* zirconium molybdenum boride (Zr2MoB6) (No. 191), neutral boron self-interstitial, supercell of 27 atoms: LAK N(E) within ~0.4 eV of EF 0.318 states/eV per atom
* Cr-Rh compound CrRh5 (No. 65), (0 1 0) surface, 11.2 Å thick film: PBEsol net magnetization 0.12 μB/atom
* GeSb2Te4 (GST124) (No. 55): LDA (VWN) calculated gap between the highest occupied and lowest unoccupied levels 0.000 eV
* FePd3 (C2/m), Cd substituting for Pd (site 3 of 3), 1 in 24: r²SCAN lattice parameter a 5.525 Å, unit cell dimension b 5.526 Å, c lattice constant 8.094 Å, mean dopant–neighbour distance over the 12 closest atoms 2.774 Å, volumetric strain based on volume per atom 0.899 %
* cadmium mercury telluride (CdHg3Te4) (No. 160), (11-20) surface, 6.9 Å thick film: HSE06 ionization energy 5.40 eV
* Ca-Ti-In compound CaTi2In4 (No. 139): HSE06 average volume per atom 22.1 Å^3/atom
* magnesium zinc oxide (Mg2ZnO3) (No. 65), (0 1 0) surface, 12.7 Å thick film: WC (remark: doubtful: it includes the strain energy of another functional's geometry) surface energy γ 1.05 J/m2
* ZrTi2Te6 (P-31m): r²SCAN+rVV10 lattice parameter a 6.702 Å, c lattice constant 6.630 Å, mass per unit volume 6.133 g/cc, mean nearest-neighbour distance 2.798 Å, mean Ti–neighbor distance (6 nearest neighbors) 2.788 Å
* CdHgS2 (Fdd2): PBEsol calculated band gap 0.20 eV
* Ru2B3C (No. 42): PBEsol N(E) within ~0.4 eV of EF 0.442 states/eV per atom, highest Γ-point phonon frequency of the simulation cell 821.2 cm⁻¹
* MnAg2Au6Cu2 (C2/m): MACE-MPA-0 (machine-learned potential) aggregate shear-wave velocity VS 1.392 km s⁻¹, Debye temperature from elastic wave velocities 183.0 K
* GaBNP (No. 12), atomically thin sheet, 1L: r²SCAN+D3(BJ) ionization energy 5.53 eV